LiNi3Ga4 in R-3m, (0001) surface, no spin | r²SCAN | vacuum work function: 3.31 eV
cubic Fe3 In1(221) surface in Pm-3m, cubic | r²SCAN | vacuum work function: 4.20 eV
1T-palladium ditelluride(0001) surface | r2SCAN+rVV10 | vacuum work function: 4.88 eV
hexagonal Al3 Ir1 Zr2(10-10) surface in P63/mmc, hexagonal | r²SCAN | vacuum work function: 3.68 eV
tetragonal Hf4 Ir1 Ni1(310) surface in I422, tetragonal | r²SCAN | vacuum work function: 3.86 eV
tetragonal Cd1 Gd2 Pd2(100) surface in P4/mbm, tetragonal | r²SCAN | vacuum work function: 3.65 eV
orthorhombic Au4 Ge2 La1(151) surface in Cmmm, orthorhombic | r²SCAN | vacuum work function: 4.41 eV
hexagonal Mn3Ge(10-10) surface | r²SCAN | vacuum work function: 4.21 eV
tetragonal Al2 Cu1 V1(110) surface in P4/mmm, tetragonal | r2SCAN+rVV10 | vacuum work function: 3.93 eV
trigonal Ir3 Li1 Ti2(10-11) surface in P-3m1, trigonal | r²SCAN | vacuum work function: 2.98 eV
Tb2Ni2Zn in Immm, (001) surface, no spin | r²SCAN | vacuum work function: 2.59 eV
C15 CaPt2(100) surface | r2SCAN+rVV10 | vacuum work function: 3.56 eV
cubic Al1 Pd1(210) surface in P213, cubic | r²SCAN | vacuum work function: 4.50 eV
TiNi6Zn5 in P2/m, (121) surface, no spin | r²SCAN | vacuum work function: 4.81 eV
rhombohedral Ga1 Mn1 V6(01-12) surface in R-3m, rhombohedral | r²SCAN | vacuum work function: 3.75 eV
tetragonal Ni4 Sn2 Sr1(101) surface in I4/mcm, tetragonal, spin polarization neglected | GGA-PBEsol | vacuum work function: 3.74 eV